First-principles data

Formula	Symmetry	Method	Result
CdTaS2	P63/mmc	r2SCAN meta-GGA	net transport spin polarization along the majority-spin direction 0.00 %; smallest principal plasma frequency 1.35 eV; largest principal plasma frequency 4.79 eV; ρ × λ 17.1 10⁻¹⁶ Ω m²; ρ × λ (best axis) 11.9 10⁻¹⁶ Ω m²; product of bulk resistivity and mean free path along the least favourable axis 141.7 10⁻¹⁶ Ω m²
LaYTe₄S₂	Amm2, orthorhombic	r2SCAN+rVV10	net transport spin polarization along the majority-spin direction 0.00 %; rms electron velocity at the Fermi level 17.16 10⁵ m/s; smallest principal plasma frequency 0.27 eV; ρ × λ 19.3 10⁻¹⁶ Ω m²; ρ × λ (best axis) 12.4 10⁻¹⁶ Ω m²; largest principal plasma frequency 8.25 eV